Simulation summary

- Nb2 cluster on H-terminated Si(111) (one H per top Si atom), putative global minimum, including any reaction with the surface: r2SCAN+rVV10 (remark: it reacts with the surface, and a lower structure may well be missing) r_min(Nb-Nb) within the cluster 2.52 Å, shortest bond length to surface H 1.87 Å, Hirshfeld-partitioned net spin moment on the supported cluster 0.1 μ_B, adhesion energy of the cluster to the support, without cluster relaxation energy (positive = attractive) 6.14 eV
- 5-atom Nb nucleus on a Ru(0001) substrate, energetically best mounded or standing shape: r2SCAN+rVV10 r_min(Nb-Nb) within the cluster 2.58 Å, shortest bond length to surface Ru 2.48 Å, cluster charge by Bader (QTAIM) partitioning 2.59 e, Hirshfeld-partitioned net spin moment on the supported cluster 0.0 μ_B, adhesion energy of the cluster to the support, without cluster relaxation energy (positive = attractive) 18.50 eV
- 6-atom Nb nucleus on a W(110) substrate, energetically best mounded or standing shape: r2SCAN+rVV10 r_min(Nb-Nb) within the cluster 2.55 Å, shortest bond length to surface W 2.62 Å, cluster charge by Bader (QTAIM) partitioning 1.47 e, Hirshfeld-partitioned net spin moment on the supported cluster 0.0 μ_B, adhesion energy of the cluster to the support, without cluster relaxation energy (positive = attractive) 22.48 eV